hexagonal BN, Cu at an interstitial site (Cuᵢ) by r2SCAN+rVV10 with HSE06 band edges (remark: a lower state may be missing) → zero-phonon energy for hole capture at a centre of charge 0 4.13 eV, lattice reorganization energy λ (h⁺ capture, initial q = 0) 1.15 eV, ⟨ħω⟩ (h⁺ capture, initial q = 0) 85 meV, classical NMP hole-capture barrier (initial charge state 0) 1.93 eV, photoluminescence linewidth at room temperature for recombination of a valence-band hole with the defect in charge state 0 0.77 eV
ordered Ga₀.₇₅Al₀.₂₅P in P-43m, Al-site Sb (SbAl), an ordered alloy by DD-RSH-CAM (remark: a charge may not be stable) → lowest stable charge state -1 e
amorphous ternary oxide containing gallium and zinc in a mole ratio of 5 to 1, Ga atom (bonded to 4 O; 3.90 Å from the defect) at an O vacancy holding one H (charge -1; as H on metal; the missing O was bonded to 3 Ga; nearest metals Ga at 1.5 Å, Ga at 1.5 Å, Ga at 1.8 Å, Ga at 3.3 Å and Ga at 3.5 Å) by DFT-r2SCAN (remark: such values missed their lab check; a learned potential made the glass; metals trap two of the electrons) → C_Q(⁷¹Ga) -13.0 MHz, asymmetry parameter η of the electric field gradient tensor 0.55
non-crystalline SiO₂ bearing 4.1 fluorine atoms per nm², etch step (*O)3SiF + H2O(g) → (*O)2SiF(OH) + *OH (H2O breaking the Si-O back bond), at the Si that starts bonded to F at 1.56, O at 1.61, O at 1.62 and O at 1.64 Å, whose 1.62 Å bond breaks, 1.45 nm² cell by rev-vdW-DF2//r2SCAN+rVV10 (remark: not checked against measurements; one patch of a glass that a learned potential made; one site of one small amorphous model; the surface is metastable, as it has a lower form) → adsorption energy of the pre-reaction complex (negative if exothermic) -0.25 eV, energy of the product state with respect to the non-interacting reactants -0.96 eV
gaseous V(NtBu)I3, name: (tert-butylimido)triiodovanadium by ωB97M-V//ωB97X-D3(BJ) (remark: not checked against measurements) → adiabatic ionisation potential (AIP) 8.80 eV
one In atom on free-standing monolayer 1H-MoS2 with O in place of both S atoms of one column by r2SCAN+rVV10 (remark: this method missed its lab check) → E_bind at the most favourable binding site, free-atom reference, positive when bound 1.85 eV, ETS − E_free atom for penetration through the sheet 4.77 eV, relative energy of the deepest site (zero: In atom in its bulk) 0.79 eV, energy at the through-sheet saddle point with respect to bulk indium 7.41 eV, energy at the most stable site relative to an adatom on the pristine sheet -0.45 eV, energy of the penetration transition state referenced to the adatom on the pristine sheet 6.17 eV
a shorted capacitor of polar (Pca21) ZrO2 (001) between Mo(110) electrodes, 8 cation planes thick, bcc Mo strained to fit the film, abrupt single-domain model, polarization counted from cubic fluorite, with 1 O added for each outermost cation at its top interface, polarized toward the top interface by LDA on r2SCAN+rVV10 geometries (remark: not checked against measurements) → electric field across the film thickness (negative when opposing the polarisation) 0.2 MV/cm
cubic In₂O₃, Si–Mg defect pair (SiIn–MgIn), charge +1, spin 1/2, on the In site with 6 O at a mean 2.18 Å and the In site with 6 O at a mean 2.19 Å, about C1 symmetry, nucleus: Mg with 5 O at 2.06 to 2.15 Å, part of the defect, 2.13 Å from the atom with the most spin by DD-PBE0 on HSE06 geometries (remark: a lower, rearranged state exists; the isotropic part lacks core polarization) → A_iso(²⁵Mg) 2.31 MHz, anisotropic ²⁵Mg hyperfine coupling constant b (A∥ = a + 2b) -0.27 MHz
Ti_Si near the interface of SiO₂ with the polar (0001) and (000-1) faces of 4H-SiC, 1.3 Å into the 4H-SiC from interface 2, the C face, (000-1), of 4H-SiC against SiO2, at a site bonded to 4 C by TASK (remark: one site in one model; shallow levels aren't counted; includes a wider rearrangement of the stack; its depth differs with its charge) → stable charge state q at EF = EV (4H-SiC) 0.00 e, stable defect charge in the n-type limit (EF = E_CBM) of 4H-SiC -2 e
the reactant complex of the gas-phase protolysis RhF6 + HCl → RhClF5 + HF, quartet by PBE0-D3(BJ)//ωB97X-D3(BJ) (remark: not checked against measurements) → ΔH_298 with respect to the isolated reactants 20.2 kJ mol⁻¹
O vacancy near the interface of amorphous Al₂O₃ on monolayer MoS₂, 5.2 Å into the amorphous Al2O3 from interface 1, at a site bonded to 3 Al by TASK (remark: one site in one model; one charge is only metastable; not converged with the cell's size; a lower structure may be missing; the same calculation in HSE06 missed its lab check) → (+2/0) charge transition level above the VBM of monolayer MoS₂ 3.18 eV
amorphous In-Ga-Zn-O (In:Ga:Zn = 3:1:2), In atom (bonded to 6 O; 2.73 Å from the defect) at interstitial H (charge +1; as a hydroxyl; nearest metals In at 2.5 Å, Ga at 2.5 Å, In at 2.6 Å, In at 2.7 Å and Zn at 2.8 Å) by DFT-r2SCAN (remark: not checked against measurements; a learned potential made the glass; without the cell's charged background, about 0.2 eV higher per unit of positive charge; with the core hole its sign may differ) → ΔEB(In 1s, initial state) with respect to the pristine-film In average -0.30 eV, initial-state indium 1s core-electron binding energy minus that of the same atom without the defect -0.08 eV
ordered Hf₀.₅Zr₀.₅O₂ in Pc, Y–W defect pair (YHf–WHf), polar orthorhombic phase, Hf and Zr in alternate (001) planes, charge +1 by DFT-r2SCAN (remark: such values missed their lab check) → initial-state O 1s BE shift vs. pristine bulk (one atom, 0.9 Å from defect center) 1.55 eV, initial-state O 1s BE shift vs. pristine bulk (one atom, 2.1 Å from defect center) -0.07 eV, initial-state O 1s BE shift vs. pristine bulk (one atom, 2.4 Å from defect center) -0.18 eV, O 1s binding energy shift from the defect-free crystal in the initial-state approximation, for one atom 2.5 Å from the defect centre (lower value of 2 site types at this distance) 0.83 eV, initial-state ΔEB(O 1s) w.r.t. perfect crystal (one atom at r = 2.5 Å from defect center, higher-valued of 2 site types at this r) 0.89 eV, initial-state O 1s BE shift vs. pristine bulk (one atom, 2.6 Å from defect center) 0.36 eV
a 3-atom Bi cluster on θ-TaN(0001), with a full layer of NH in the places of the next N, lowest flat-lying form by DFT-PBEsol (remark: an idealized termination) → shortest intracluster Bi–Bi distance 2.90 Å, nearest-neighbor distance to a surface H atom 2.90 Å, net Bader charge of the cluster -0.07 e, Hirshfeld net spin population N↑ − N↓ of the cluster 0.8 μB, cluster–support adhesion energy, E_adh (gas-phase cluster fixed in the adsorbed geometry as reference, positive for binding) 0.60 eV
bare Pt(111), ordered monolayer of the carboxylic acid C7HF5O2 (R-COOH → RCOO* + ½ H2, R = pentafluorophenyl), 4.28 molecules per nm², 2 per cell by rev-vdW-DF2 (remark: this kind of calculation missed its lab check; such tilts were far too large) → average tail tilt angle from the surface normal 2 deg
bare Ru(0001), surface Ru atom (bonded to 9 Ru, and to N of the adsorbate; 0.1 Å above the adsorbate-free surface's top heavy atom) beside intact adsorbed HNEtMe, coverage 0.99 per nm² by r2SCAN ΔSCF on r2SCAN+rVV10 geometries (remark: its lab check passed, but had no case like this) → EB(Ru 3d5/2) (EF = 0, calibrated to one experimental line) 279.82 eV, binding energy offset of the ruthenium 3d5/2 photoemission peak from the substrate's own peak -0.18 eV, Ru 3d5/2 BE shift from the substrate line (initial-state part only) -0.15 eV, Ru 3d5/2 XPS shift due to final-state effects, measured from the substrate's own peak -0.03 eV
AlN, N–Sc defect pair (Nᵢ–Sc(Al)), charge -3, Cs symmetry, local vibrational mode: the 3rd highest of 3, mostly of atoms other than the defect's N by DFT-r2SCAN → harmonic ¹⁴N → ¹⁵N isotope shift for the defect N atom -1.9 cm^-1, Δω_harm (¹⁴N → ¹⁵N, one N at 2.33 Å from the defect N) -26.6 cm^-1
amorphous ternary oxide containing indium and gallium in a mole ratio of 3 to 1, In atom (neighbours O at 2.05, 2.15, 2.21, 2.25 and 2.32 Å; H at 1.94 Å; nearest metal In at 3.01 Å; 1.94 Å from the defect) at an O vacancy holding one H (charge +1; as H on metal; the missing O was bonded to 4 In; nearest metals In at 2.2 Å, In at 2.4 Å, In at 2.6 Å, In at 2.7 Å and Ga at 2.9 Å) by DFT-r2SCAN (remark: such values missed their lab check, which had only other elements; a learned potential made the glass) → C_Q(¹¹⁵In) -224 MHz, asymmetry parameter η of the electric field gradient tensor 0.49
amorphous phase of Zn₂SiO₄, reaction Si-O + CH3OH → Si-OCH3 + H-O of one molecule with one Si-O bond, at one 1.58 Å bond picked for a low transition state, with the attacked Si bonded to 4 O, and the leaving O to 1 Si and 1 Zn at an angle of 136° to the bond by r2SCAN+rVV10 (remark: this method missed its lab check on reaction energies; a learned potential made the glass; other bonds change too; the search is unsure in glasses with a metal; the attacked bond doesn't fully break; counted from a lower form of the glass) → change in Gibbs free energy on reaction at 1 bar per gaseous species and 25 °C 0.51 eV, change in Gibbs free energy on reaction at 1 bar per gaseous species and 400 °C 1.24 eV, change in Gibbs free energy on reaction at 1 bar per gaseous species and 900 °C 2.15 eV
amorphous ternary oxide containing indium and gallium in a mole ratio of 1 to 2, O atom (bonded to 1 In and 3 Ga; 2.38 Å from the defect) at an O vacancy holding two H (charge 0; as two H on metals; the missing O was bonded to 1 In and 2 Ga; nearest metals Ga at 2.0 Å, Ga at 2.2 Å, In at 2.3 Å, Ga at 2.8 Å and Ga at 3.5 Å) by LAK on r2SCAN geometries (remark: such values missed their lab check; a learned potential made the glass) → ¹⁷O quadrupole coupling constant (C_Q) 1.92 MHz
monoclinic HfO₂, W–La defect pair (WHf–LaHf), in its lowest form at each charge by DFT-HSE06 (remark: the supercell may bias an open shell's anisotropy; not checked against measurements) → ε(+1/0) − E_VBM at ΔV/V = -1.5% (hydrostatic) 3.112 eV, ε(+1/0) − E_VBM at ΔV/V = +1.5% (hydrostatic) 3.123 eV, ε(+1/0) − E_VBM at +2% biaxial (001) strain 3.089 eV, CTL (+1/0) referenced to the valence band edge at -1% strain, uniaxial loading along [100] 3.136 eV, CTL (+1/0) referenced to the valence band edge at +1% strain, uniaxial loading along [100] 3.074 eV
amorphous ternary oxide containing indium and zinc in a mole ratio of 2 to 1, O atom (bonded to 2 In and 2 Zn; 3.16 Å from the defect) at interstitial H (charge -1; as H on metal; nearest metals Zn at 1.7 Å, In at 1.9 Å, In at 2.7 Å, In at 3.1 Å and In at 3.2 Å) by HSE06 on r2SCAN geometries (remark: such values missed their lab check; a learned potential made the glass; usually not the lowest form at this charge; the sign means little, as η is near 1) → ¹⁷O quadrupole coupling constant (C_Q) 2.22 MHz
Ta₄N₃ in I4/mmm, N-site Ge (GeN), vacancy-ordered rock-salt structure, the lowest of the inequivalent sites by PBEsol on r2SCAN geometries (remark: not checked against measurements) → Ge impurity formation energy, referenced to bulk Ge and N₂ 6.28 eV
ordered GeSe₀.₇₅S₀.₂₅ in P-1, Li at an interstitial site (Liᵢ), an ordered alloy by r2SCAN+rVV10 with HSE06 band edges + a hydrogenic model with r2SCAN's band mass (remark: a lower state may be missing) → (+1/0) level relative to the valence band maximum 1.44 eV, (+1/0) level's depth below the conduction band minimum 0.01 eV